Task: estimate the r2SCAN meta-GGA result for ordered Sn3Te0.5Se0.5 (space group Pmm2, #25) ((2+2) SL).
Answer: theoretical bandgap energy 0.00 eV

Task: estimate the optPBE-vdW result for ordered Ba0.5Ca0.5Si2 (space group P6/mmm, #191) ((2+2) SL).
Answer: theoretical bandgap energy 0.00 eV

Q: What does r2SCAN meta-GGA give for lanthanum silver oxide (LaAgO2) (space group P2/c, #13)?
A: The average volume per atom is 18.2 A^3/atom.

Q: What does DSH give for silver gold aluminum sulfide (AgAuAl2S4) (space group P3m1, #156) ((2+2) SL)?
A: The theoretical bandgap energy is 2.52 eV.

Q: What does r2SCAN meta-GGA give for YLu (space group P-6m2) (1 + 1 superlattice)?
A: The density of states within about 0.4 eV of the Fermi energy is 1.557 states/eV per atom.

Q: What does GAM give for ordered NbAl0.5Ga0.5 (space group I-4m2, #119) ((1+1) SL)?
A: The density of states within about 0.4 eV of the Fermi energy is 0.359 states/eV per atom.

Task: estimate the r2SCAN meta-GGA result for Mn4FeCoNi2 intermetallic (space group Pmmm, #47) ((1+1) SL).
Answer: density of states within about 0.4 eV of the Fermi energy 1.179 states/eV per atom, spin polarization near EF 6.84 % and highest spin magnetic moment among all atomic sites 3.041 Bohr magnetons

In experiments on Cr3Ge (A15, Pm-3n), the band gap is 0 eV (a metal, no gap).
Task: estimate the DFT (PBEsol) result for Cr3Ge (space group P63/mmc).
Answer: theoretical bandgap energy 0.00 eV

Q: What does vdW-DF-C09 give for YGaGe (space group P2/c) (2 + 2 superlattice)?
A: The theoretical bandgap energy is 0.00 eV.

Task: estimate the SOGGA result for Co2Fe2SrBaP4 (space group C222, #21) ((1+1) SL).
Answer: average volume per atom 16.3 A^3/atom

Task: estimate the r2SCAN meta-GGA result for Mn2Rh2Co2AlGa (space group P-4m2) (1 + 1 superlattice).
Answer: VRH Poisson's ratio 0.263, aggregate compressional wave velocity VP 5.830 km s⁻¹, polycrystalline shear wave velocity 3.308 km s⁻¹ and θD^el 469.4 K

Q: What does DFT (PBEsol) give for Y6PdPtZn4 intermetallic (space group Pmmm, #47) ((2+2) SL)?
A: The heat of formation is -0.59 eV per atom.

Q: What does HSE12s give for a 2D sheet of Sb2S2Te (2L, parallel, top-layer S over bottom-layer Sb)?
A: The theoretical bandgap energy is 1.42 eV.

Q: What does rSCAN give for lanthanum silver oxide (LaAgO3) (space group Ama2, #40)?
A: The strong-absorption edge at α = 10 × 10⁴ cm⁻¹ is 1.962 eV, the optical reflectivity at a wavelength of 589 nm is 31.97 %, the real refractive index (589 nm) is 3.380, the absorption index k at 589 nm is 0.829, the real refractive index (193 nm) is 2.074 and the absorption index k at 193 nm is 0.805.

Task: estimate the SCAN result for ordered WSi0.5Ge1.5 (space group Amm2, #38).
Answer: density of states within about 0.4 eV of the Fermi energy 0.168 states/eV per atom

Q: What does r2SCAN meta-GGA give for wurtzite-derived Mg2PN3?
A: The mh* (harmonic average over directions) is 1.160 m_0.